DFT results

Within harmonic transition-state theory on rev-vdW-DF2, the reaction HCOOH* → HCOO* + H* on Ru(0001) precovered with 2.5 acac per nm² (1.59 nm² cell, acac: acetylacetonate) (remark: this method missed its lab check on clean surfaces' barriers) is found to have a log10 of the forward rate constant in s⁻¹ (200 °C) of 11.7, a log10 of the forward rate constant in s⁻¹ (300 °C) of 12.2, a log10 of the forward rate constant in s⁻¹ (400 °C) of 12.5 and a log10 of the backward rate constant in s⁻¹ (300 °C, per site at unit coverages) of -0.4. Within DFT-HSE06, a complex of a missing oxygen atom and a tantalum-for-zirconium substitution in monoclinic zirconium(IV) oxide (P2₁/c, #14) (most stable configuration of each charge state) (remark: the supercell may bias an open shell's anisotropy; not checked against measurements) is found to have a lowest principal value of the elastic dipole (positive if it expands the crystal) (charge 0) of -6.9 eV, a middle principal value of the elastic dipole (positive if it expands the crystal) (charge 0) of -5.6 eV and a highest principal value of the elastic dipole (positive if it expands the crystal) (charge 0) of -4.4 eV. the sublimation 1/2 Al2(C6H15OSi)4H2(s) → AlC12H31O2Si2(g) (C6H15OSi has SMILES CC(C)(C)[Si](C)(C)[O-]) (molecular crystal, space group Pbcn, 4 formula units per primitive cell) was studied in r²SCAN+rVV10//rev-vdW-DF2 (remark: the same calculation in rev-vdW-DF2 missed its lab check on differences between like compounds), where its static sublimation energy (no vibrations) equals 218.5 kJ/mol and its sublimation enthalpy at 298 K (estimated as the static energy minus 2RT) equals 213.5 kJ/mol. A Zn atom (bonded to 4 O; 3.48 Å from the defect) at an O vacancy (charge +2; the missing O was bonded to 1 In, 1 Ga and 2 Zn; nearest metals Ga at 2.2 Å, Zn at 2.2 Å, Zn at 2.3 Å, In at 2.5 Å and Zn at 2.9 Å) in amorphous In-Ga-Zn-O (In:Ga:Zn = 1:3:6) was studied in DFT-r2SCAN (remark: not checked against measurements; a learned potential made the glass; without the cell's charged background, about 0.2 eV higher per unit of positive charge; with the core hole its sign may differ), where its initial-state Zn 1s binding-energy shift (relative to its element's mean in the defect-free film) equals 0.39 eV and its initial-state Zn 1s binding-energy shift (relative to the same atom without the defect) equals 0.23 eV. A complex of a missing oxygen atom and a zinc-for-copper substitution in Cu₂O (red copper oxide) (Pn3̄m, #224) (charge state -1) was studied in DFT-r2SCAN, where its Bader charge of Cu (one atom 1.9 Å from the defect's centre) equals 0.21 e, its Bader charge of Cu (one atom 2.0 Å from the defect's centre) equals 0.19 e, its Bader charge of Cu (one atom 2.2 Å from the defect's centre) equals 0.17 e, its Bader charge of O (one atom 2.7 Å from the defect's centre) equals -1.13 e, its Bader charge of Cu (mean over 3 atoms 3.1 Å from the defect's centre) equals 0.53 e and its Bader charge of Cu (one atom 3.2 Å from the defect's centre) equals 0.55 e. Copper interstitial migration in sinoite (disilicon dinitride oxide) (path: the lowest for long-range travel along one line, charge 0) was studied in DFT-PBEsol (remark: the supercell may bias an open shell's anisotropy; not checked against measurements), where its slope of the migration barrier with tensile biaxial strain in the (001) plane equals -38 meV/% and its slope of the migration barrier with tensile strain under uniaxial stress along [100] equals -13 meV/%. Within r²SCAN+rVV10, the etch step (*Ge)3Ge(CH3) + HF(g) → (*Ge)2GeF(CH3) + *GeH (HF breaking the Ge-Ge back bond) on (111) surface of germanium with one H atop every top-layer Ge atom (1.25 nm^2 surface supercell) (remark: not checked against measurements) is found to have an adsorption energy before reaction (negative if bound) of -0.18 eV and a reaction energy (from the separated reactants to the product) of 0.51 eV. Within r²SCAN+rVV10, a Hf adatom on Ir(100) is found to have a distance to the nearest Ir atom (at the easiest hop's saddle) of 2.39 Å, a height above the clean surface's outermost atom (at the easiest hop's saddle) of 1.94 Å, a Bader charge (at the easiest hop's saddle) of 1.43 e and a magnitude of its Hirshfeld spin moment (at the easiest hop's saddle) of 0.00 μB. SiH₂I₂(ads) → SiHI₂(ads) + H(ads) on Si-terminated PtSi(011), axes b < a < c, at an F precoverage of 5.1 nm⁻² (cell cross-section 1.58 nm^2) was studied in harmonic transition-state theory on r²SCAN+rVV10//rev-vdW-DF2 (remark: the same calculation in rev-vdW-DF2 missed its lab check on clean surfaces' barriers), where its log10 of the backward rate constant in s⁻¹ (300 °C, per site at unit coverages) equals 8.1. A Zn atom (bonded to 4 O at 1.96 to 2.07 Å) in amorphous In-Ga-Zn-O (In:Ga:Zn = 1:1:2) (melt-quench model no. 8, without defects) was studied in LAK on r²SCAN geometries (remark: such values missed their lab check; a learned potential made the glass), where its quadrupole coupling C_Q of ⁶⁷Zn equals 11.5 MHz. Within LAK on r²SCAN geometries, an O atom (bonded to 1 In and 2 Ga; 2.31 Å from the defect) at an O vacancy (charge +2; the missing O was bonded to 1 In and 2 Ga; nearest metals Ga at 1.7 Å, Ga at 2.3 Å, In at 2.5 Å, Ga at 3.0 Å and Ga at 3.2 Å) in a-InGaO (In:Ga = 1:5) (remark: such values missed their lab check; a learned potential made the glass) is found to have a quadrupole coupling C_Q of ¹⁷O of 4.75 MHz. gaseous Mo(NHSiH2NHSiH2N(CH3)2)(N(CH3)2)3 was studied in PBE0-D3(BJ)//ωB97X-D3(BJ), where its energy of the triplet relative to the singlet equals 26.1 kJ/mol.